First-principles data

When the Ag/Ru interface is calculated with r2SCAN, the interfacial energy γ is 1.353 J/m^2 and the ideal work of separation is 2.404 J/m^2.
We ran r²SCAN with HSE06 band edges on a NiAs/ZnO(0001) Schottky contact (remark: this method failed its lab check) and found that its electron Schottky barrier is -1.10 eV and its hole Schottky barrier is 3.60 eV.